{"compound": "pristine (0001) facet of Co", "system": "ordered monolayer of the phosphonic acid C12H27O3P (R-PO(OH)2 → RPO3H* + ½ H2, R = dodecyl), 1-molecule cell, 4.76 molecules/nm²", "method": "r²SCAN+rVV10 on rev-vdW-DF2 geometries", "remark": "not checked against measurements; uncertain by about 0.2 μB", "change in the ferromagnetic slab's spin moment on coating [μB per molecule]": 0.3}